According to DFT-PBEsol, intergranular diffusion of silicon along the Σ5(310)[001] symmetrical tilt boundary of bcc molybdenum (remark: the same calculation in r2SCAN missed its lab check) has a Si interstitial(cy) migration barrier along [001] of 1.55 eV and a Si interstitial(cy) migration barrier along [1-30] of 1.55 eV.